DFT results

Ti9In3O2 (space group P-3m1) / DFT (r2SCAN) / D(E) averaged from about 0.4 eV below to about 0.4 eV above EF: 0.977 states/eV per atom
trigonal MoTaS3Se (space group P-3m1) / rev-vdW-DF2 / D(E) averaged from about 0.4 eV below to about 0.4 eV above EF: 0.331 states/eV per atom
Ni3Cu2Ga (space group P-3m1) / BEEF-vdW / D(E) averaged from about 0.4 eV below to about 0.4 eV above EF: 0.475 states/eV per atom
orthorhombic Ga3Pt4YLa2 (space group C222) / DFT (PBEsol) / D(E) averaged from about 0.4 eV below to about 0.4 eV above EF: 0.653 states/eV per atom
tetragonal RuZr2Sr3O9 (space group P4/mmm) / DFT (PBEsol) / D(E) averaged from about 0.4 eV below to about 0.4 eV above EF: 0.223 states/eV per atom / spin polarisation near the Fermi level: -10.46 %
monoclinic Ni2Pt3Fe7 (space group P2/m), point defect V_Ni⁰, 24-atom cell / DFT (r2SCAN) / D(E) averaged from about 0.4 eV below to about 0.4 eV above EF: 0.667 states/eV per atom / spin polarisation near the Fermi level: -60.10 % / M_tot per cell: 47.15 μ_B / largest local spin magnetic moment μ_spin: 3.189 μ_B
monoclinic Mo2TaC2 (space group C2/m) / WC / D(E) averaged from about 0.4 eV below to about 0.4 eV above EF: 0.501 states/eV per atom
monoclinic NbAuS3 (space group P2_1/m) / rVV10 (remark: doubtful: the average over energy may be far from the value at the Fermi level itself, and can even change the other way) / D(E) averaged from about 0.4 eV below to about 0.4 eV above EF: 0.141 states/eV per atom
orthorhombic PtRh3La2P4 (space group C222) / DFT (r2SCAN) / D(E) averaged from about 0.4 eV below to about 0.4 eV above EF: 0.482 states/eV per atom
hexagonal TaN (space group P6_3/mmc) / HSE12s / D(E) averaged from about 0.4 eV below to about 0.4 eV above EF: 0.123 states/eV per atom
SrMgPdSi2 (space group I-4m2), Co substituting for Pd, 1 in 5 / SCAN+rVV10 / D(E) averaged from about 0.4 eV below to about 0.4 eV above EF: 0.350 states/eV per atom / spin polarisation near the Fermi level: -10.53 % / M_tot per cell: 1.577 μ_B / largest local spin magnetic moment μ_spin: 1.589 μ_B
rhombohedral Al4PtRu3 (space group R-3m), point defect Ru_Al⁰ (8-fold site), 32-atom cell / LAK / D(E) averaged from about 0.4 eV below to about 0.4 eV above EF: 0.416 states/eV per atom
orthorhombic Sc4AsSeS2 (space group Cmmm) / rMS-RPBEl / D(E) averaged from about 0.4 eV below to about 0.4 eV above EF: 0.474 states/eV per atom
hexagonal Rh2Sr (space group P6_3/mmc) / LAK / D(E) averaged from about 0.4 eV below to about 0.4 eV above EF: 0.874 states/eV per atom
rhombohedral GaSc17B36 (space group R-3m) / DFT (r2SCAN) / D(E) averaged from about 0.4 eV below to about 0.4 eV above EF: 0.260 states/eV per atom
Pd2AuSnSb (space group P3m1) / DFT (LDA) / D(E) averaged from about 0.4 eV below to about 0.4 eV above EF: 0.412 states/eV per atom